{"formula": "twofold-coordinated N with a dangling bond (bonded to two Si) near Si3N4/GaN interfaces on polar GaN faces", "case": "2.7 Å into the amorphous Si3N4 from interface 1, the Ga face, (0001), of GaN against Si3N4, total charge 0, reaction: N• + H2 → N-H + H", "xc": "r2SCAN + transition-state theory with a kT/h prefactor", "remark": "one path at one site in one model; the released atom ends up bonded, not free; not checked against measurements", "log10 of the zero-point-corrected forward rate per second (at 125 °C)": 9.9, "log10 of the zero-point-corrected forward rate per second (at 400 °C)": 11.4, "log10 of the zero-point-corrected reverse rate per second (at 125 °C)": -7.4, "log10 of the zero-point-corrected reverse rate per second (at 400 °C)": 1.1}
{"formula": "3C-SiC", "case": "Ru_C, neutral, 1e20 defects/cm³", "xc": "HSE06 (partly with r2SCAN force constants) + T-matrix and Boltzmann transport", "remark": "the same calculation in r2SCAN missed its lab check; from a small supercell, whose images affect the defect strongly", "mean phonon-defect scattering rate from the force-constant change alone (2 THz) [ns⁻¹]": 0.18, "mean phonon-defect scattering rate from the force-constant change alone (3 THz) [ns⁻¹]": 1.0, "mean phonon-defect scattering rate from the force-constant change alone (4 THz) [ns⁻¹]": 4.7, "mean phonon-defect scattering rate from the force-constant change alone (6 THz) [ns⁻¹]": 100, "mean phonon-defect scattering rate from the force-constant change alone (8 THz) [ns⁻¹]": 140, "mean phonon-defect scattering rate from the force-constant change alone (12 THz) [ns⁻¹]": 110}
{"formula": "*CH3C(CH2)CHC(CH3)CH2O + *O → *CH3C(CH)CHC(CH3)CH2O + *OH on Ru(0001)", "xc": "r2SCAN+rVV10//rev-vdW-DF2", "remark": "the same calculation in rev-vdW-DF2 missed its lab check", "activation barrier from the separately adsorbed reactants [eV]": 1.55}
{"formula": "amorphous InGaZnO4", "case": "In atom (bonded to 4 O; to 5 O without the defect; 2.29 Å from the defect) at an O vacancy (charge +2; the missing O was bonded to 2 In and 1 Zn; nearest metals In at 1.9 Å, In at 2.3 Å, Zn at 2.4 Å, Ga at 3.4 Å and Ga at 3.5 Å)", "xc": "r²SCAN", "remark": "such values missed their lab check, which had only other elements; a learned potential made the glass; includes a lasting rearrangement of the glass", "quadrupole coupling C_Q of ¹¹⁵In [MHz]": 205, "field-gradient asymmetry η": 0.39}
{"formula": "pseudomorphic Rh on Mo(110)", "case": "2 monolayers", "xc": "r2SCAN+rVV10", "work function [eV]": 5.06, "shortest distance from the first layer to substrate Mo [Å]": 2.64, "Bader charge per atom of the first layer [e]": -0.27, "magnitude of the top layer's Hirshfeld spin moment per atom [μB]": 1.16, "top layer's d-band centre relative to the Fermi level [eV]": -1.75}
{"formula": "dissociative electron attachment to gas-phase SiF4 yielding SiF3⁻ + F", "xc": "ωB97M-V//ωB97X-D3(BJ)", "remark": "not checked against measurements", "thermochemical threshold energy at 0 K [eV]": 4.47}
{"formula": "vacancy of S beside a vacancy of S across the layer in free-standing monolayer SnS (puckered)", "xc": "rev-vdW-DF2", "remark": "not checked against measurements", "formation energy when neutral (from α-S) [eV]": 3.95, "formation energy when neutral (Sn-rich) [eV]": 2.28, "formation energy when neutral (S-rich) [eV]": 3.95}
{"formula": "H-passivated Ge(100)-2×1 with each dimer atom bonded to one H", "case": "reaction Ge-H* + SiH4 → Ge-SiH3* + H2, 1.28 nm² cell", "xc": "optB88-vdW//r2SCAN+rVV10", "remark": "not checked against measurements; other bonds change too", "reaction energy (from the separated reactants to the adsorbed products) [eV]": -0.42, "reaction energy (from the separated reactants to the separated products) [eV]": -0.37, "desorption energy of the gaseous product [eV]": 0.05}
{"formula": "bond scission of adsorbed CH3N(CH3)CH2C(CH2)O that gives CH3N(CH2)CH2C(CH2)O* and H* on copper (111)", "xc": "optB88-vdW//rev-vdW-DF2", "remark": "not checked against measurements", "reaction energy (each species adsorbed separately) [eV]": 0.80}
{"formula": "SiO2 on 4H-SiC(0001) and (000-1)", "case": "Si atom (bonded to 1 H at 1.49 Å and 3 C at 1.85 to 1.88 Å; bonded to the added H; 0.9 Å into the 4H-SiC from the interface at the Si face (0001) of 4H-SiC) at interstitial H (charge -1; 0.6 Å into the amorphous SiO2 from the interface at the Si face (0001) of 4H-SiC) in a stack", "xc": "PBEsol ΔSCF on HSE06 geometries", "remark": "atoms' shifts narrowly missed their lab check; one small model of the interface; the frozen core made Si's shifts 12% too large in test molecules", "core-level Si 2p binding-energy shift (relative to the mean line inside the 4H-SiC without the defect) [eV]": -0.72, "initial-state part of the Si 2p shift (relative to the mean line inside the 4H-SiC without the defect) [eV]": -0.94, "final-state (screening) part of the Si 2p shift (relative to the mean line inside the 4H-SiC without the defect) [eV]": 0.22}
{"formula": "a-InGaZnO (In:Ga:Zn = 4:2:3)", "case": "Ga atom (bonded to 5 O; 3.74 Å from the defect) at an O vacancy holding one H (charge -1; as H on metal; the missing O was bonded to 3 In and 1 Zn; nearest metals In at 2.2 Å, In at 2.2 Å, Zn at 2.3 Å, In at 2.3 Å and Ga at 3.2 Å)", "xc": "HSE06 on r2SCAN geometries", "remark": "such values missed their lab check; a learned potential made the glass; it may ionize in a larger cell; metals trap two of the electrons, and in HSE06 such forms are almost never as stable as charge +1", "quadrupole coupling C_Q of ⁷¹Ga [MHz]": -8.3}
{"formula": "monoclinic ZrO2", "sg": "P2_1/c, No. 14", "case": "Ti_i diffusion, path: the lowest for long-range travel along one line, charge +4", "xc": "PBEsol", "remark": "a rival form or path lies close; not checked against measurements", "lowest principal value of the saddle's elastic dipole less the ground state's orientation average (positive if it expands the crystal) [eV]": -7.4, "middle principal value of the saddle's elastic dipole less the ground state's orientation average (positive if it expands the crystal) [eV]": 11.1, "highest principal value of the saddle's elastic dipole less the ground state's orientation average (positive if it expands the crystal) [eV]": 22.0}
{"formula": "m-Hf0.5Zr0.5O2 (110) slab in vacuum (P21/c, 16 cation layers)", "case": "Hf and Zr in alternate planes, bare", "xc": "r2SCAN+rVV10", "remark": "this method missed its lab check", "change from the bulk in the spacing between cation layers 13 and 14 (counted from the face with the higher vacuum level) [%]": -4.3, "change from the bulk in the spacing between cation layers 14 and 15 (counted from the face with the higher vacuum level) [%]": 7.0, "change from the bulk in the spacing between cation layers 15 and 16 (counted from the face with the higher vacuum level) [%]": -15.9}
{"formula": "isolated neutral Se–Ru atom pair", "case": "lowest electronic state found, classical scattering by the repulsive part of the potential, by centre-of-mass energy", "xc": "scalar-relativistic ωB97M-V", "remark": "not checked against measurements", "momentum-transfer cross section (at 100 eV) [Å²]": 4.45, "momentum-transfer cross section (at 300 eV) [Å²]": 2.89, "momentum-transfer cross section (at 1000 eV) [Å²]": 1.57, "momentum-transfer cross section (at 3000 eV) [Å²]": 0.830}
{"formula": "interstitial O near the interface of amorphous Al2O3 on bixbyite In2O3(001)", "case": "1.9 Å into the amorphous Al2O3 from interface 2, bonded to 2 Al + 1 In at charge +2, bonded to 4 Al at charge -2", "xc": "r²SCAN", "remark": "one site in one model; the defect moves or rebonds away from this site; its depth differs with its charge; the same calculation in HSE06 missed its lab check", "effective correlation energy U (charge 0) [eV]": 1.21, "effective correlation energy U (charge -1) [eV]": 0.19}
{"formula": "clean Mo(110)", "case": "Cl atom (bonded to 3 Mo of the surface; one of 2 alike) of reacted SiH2Cl2 (split into SiH2 (on Mo) and 2 × Cl (on Mo)), coverage 0.89 per nm²", "xc": "PBEsol ΔSCF on r2SCAN+rVV10 geometries", "remark": "not checked against measurements; other products may be lower", "core-level Cl 2p3/2 binding-energy shift (relative to Cl bonded to Si in gaseous SiH2Cl2, after adding the adsorbate-free surface's work function) [eV]": -2.30}